Simulation summary

Crystal & Symmetry & Case & Functional & Remark & Defect–dislocation binding energy at midgap EF, q = 0 at the core and q = +1 in the bulk, positive for attraction [eV] \\
\hline
SiC & P63mc, hexagonal & substitutional N on the Si site at the Si-core 90° Shockley partial in the basal plane, 4H polytype, Burgers vector 1/3⟨1-100⟩, line along ⟨11-20⟩, glide plane (0001), core structure: glide set, with the single-period reconstruction, one defect per 12.3 Å of line & dielectric-dependent r²SCAN hybrid on r²SCAN geometries & the same calculation in r2SCAN missed its lab check in Si; the clean core has a lower form, which was corrected for & 3.54 \\